Simulation summary

We ran r²SCAN on Hg2 Mg1 Te3 (#9) and found that its lattice constant a is 7.999 angstrom, its lattice parameter b is 13.85 angstrom and its c is 8.022 angstrom.

When the point defect V$_{In}^{0}$ (site 1 of 5) in Al1 As3 In5 Sb3 (#6) (24 atoms/cell) is calculated with rMS-RPBEl, the theoretical HOMO-LUMO gap is 0.000 eV.

When the (0001) surface plane of cadmium monoxide (CdO) (#176) (slab thickness = 7.4 Å) is calculated with r2SCAN+D3(BJ), the electron affinity is 4.6 eV.

We ran r²SCAN on the point defect Rb$_{Ba}$ (site 1 of 2) in Ba4 Ga1 O8 Ta1 (#65) (Rb doping level: 12.5%) and found that its total spin moment m$_s$ of the cell is 1 Bohr magnetons and its largest single-site spin moment (m$_{max}$) is 0.235 Bohr magnetons.

When the point defect V$_{Si}^{0}$ (site 7 of 9) in Ge7 Si9 (#8) (Ge-rich environment, 48 atoms per supercell) is calculated with PBEsol (remark: doubtful: it relaxed to a cell whose proportions differ from the given one's by over 8%), the defect formation enthalpy ΔH$_f$ is 3.2 eV.

We ran r²SCAN on Pd4Cd2Ag3 (Immm) and found that its average DOS within approximately ±0.4 eV of the Fermi level is 0.354 states/eV per atom and its enthalpy of mixing ΔH$_{mix}$ from the I4/mmm end members Pd$_4$Ag$_5$ and Pd$_4$Cd$_5$ is -32.45 meV atom⁻¹.

When Mo4 Nb3 Ti1 (#47) is calculated with PBEsol, the ΔH$_f$ is -0.1 eV atom⁻¹.

We ran r²SCAN on a (0 0 1)-oriented Al2 Ni1 Sc1 surface (#63) (slab thickness = 16.6 Å) and found that its mean distance to the closest neighbouring atom is 2.459 angstrom, its film thickness (nucleus to nucleus) is 15.77 angstrom and its shortest nearest-neighbor distance is 2.377 angstrom.